Calculated properties

- FeSbO₄ (iron antimonate) (Cmmm, #65): r²SCAN+U (remark: with a gain too small to trust) spin rotation per unit length along the spiral propagation direction 221 ° per nm, modulation period of the spiral spin structure 16 Å, canting angle from collinear alignment of the spin spiral's closest spins that rotate relative to each other 74 deg